- Be₂PH (Pm, No. 6): r2SCAN shifted to the HSE06 gap refractive index at 589 nm (at 33° from c) 2.56, refractive index at 589 nm (at 53° from a) 2.80, refractive index at 589 nm (along b) 2.95